Crystal, Space group, Case, Method, Density of states within about 0.2 eV of the Fermi level [states/eV per atom]
Hf4N, "Cmce, orthorhombic", at 2.5 GPa, r2SCAN meta-GGA, 0.474